First-principles data

We ran LDA on skippenite (Bi2Se2Te) (R-3m) (-0.75% biaxial strain in the (0001) plane) and found that its strain energy is 0.867 meV atom⁻¹ and its mean in-plane normal stress in the tension-positive convention is -0.610 GPa.
When Mg2LaZn2 (No. 139) (biaxially strained by -3% in the (110) plane) is calculated with vdW-DF2 (remark: doubtful), the strain energy is 12.17 meV atom⁻¹.